Simulation summary

| crystal | symmetry | case | theory | calculated band gap [eV] | lab value |
|---|---|---|---|---|---|
| titanium niobium boride Ti3NbB4 | Pm, no. 6 | -1.2% biaxial strain in the (010) plane | PBEsol | 0.0 | - |
| barium calcium hafnium oxide BaCaHf2O6 | P4/mmm, no. 123 | at 3 GPa | r²SCAN | 4.2 | - |
| Al4PAs3 | Pmm2, no. 25 | +3% biaxial strain in the (001) plane | HSE06@PBE | 1.8 | - |
| WNbS3Te | Pm, no. 6 | +1% biaxial strain in the (001) plane | optB88-vdW | 0.0 | - |
| β-Cr2N | - | - | LDA | 0.0 | band gap 0 eV (metallic, no gap) |
| tin germanide SnGe3 | P-3m1, no. 164 | +1.6% biaxial strain in the (0001) plane | PBEsol | 0.0 | - |
| GeSiO4 | I41md, no. 109 | - | HSE06@PBE | 5.0 | - |
| Sb2Se3 | Pnma, no. 62 | +3% uniaxial strain along [010], other dimensions held | HSE06@PBE | 1.2 | unstrained Sb2Se3 (Pnma): band gap 1.15 eV |